Calculated properties

formula; symmetry; system; theory; result
rhombohedral Pt3Ni5; R3m; Ag dopant on a Ni site (site 3 of 5), 20% Ag-doped; mTASK; "DOS within ~0.4 eV of EF 0.765 states/eV per atom; spin polarization around the Fermi energy -60.46 %; net magnetic moment of the simulation cell (spin only) 4.267 μB; largest atomic spin magnetic moment 1.119 μB"
tetragonal TaTi19Rh12; I4/mmm; -; DFT (PBEsol); DOS within ~0.4 eV of EF 0.876 states/eV per atom
tetragonal Hf3Zr3TiN7; I4mm; C dopant on a N site (site 5 of 7), 14.3% C-doped; optB88-vdW; DOS within ~0.4 eV of EF 0.331 states/eV per atom
B8 aluminum arsenide; -; Se dopant on an Al site, on 1 of 18 sublattice sites; DFT-LDA; DOS within ~0.4 eV of EF 0.243 states/eV per atom
Y6As2PTe3; P-1; Se substituting for Te (site 2 of 2), 1 in 9; SCAN+rVV10; DOS within ~0.4 eV of EF 0.335 states/eV per atom
monoclinic Si6C5Ge; Pm; neutral C vacancy defect (site 4 of 5), 24-atom simulation cell; HSE06 hybrid DFT; DOS within ~0.4 eV of EF 0.092 states/eV per atom
orthorhombic Ta2Nb4As3P3; Imm2; neutral Ta vacancy defect (next to 2 As and 4 P), 48-atom simulation cell; r2SCAN meta-GGA; DOS within ~0.4 eV of EF 0.350 states/eV per atom
tetragonal V4Ni5; I4/mmm; Co dopant on a Ni site (next to 8 Ni and 4 V), on 1 of 15 sublattice sites; HISS; DOS within ~0.4 eV of EF 0.642 states/eV per atom
tetragonal La5AgSn2; I4/mmm; neutral La-on-Ag antisite defect, 32-atom simulation cell; DFT-LDA; DOS within ~0.4 eV of EF 1.021 states/eV per atom
Ta7VC8; P-1; neutral Ta vacancy (site 4 of 4), 32-atom cell; v2-sregTM; DOS within ~0.4 eV of EF 0.329 states/eV per atom
tetragonal NbPd9Ag2; P4/mmm; Cd dopant on an Ag site, on 1 of 4 sublattice sites; r2SCAN+D3(BJ)-ATM; DOS within ~0.4 eV of EF 0.751 states/eV per atom
TiMo3; Cmmm; neutral Ti vacancy, 36-atom cell; HSE06 hybrid DFT; DOS within ~0.4 eV of EF 0.594 states/eV per atom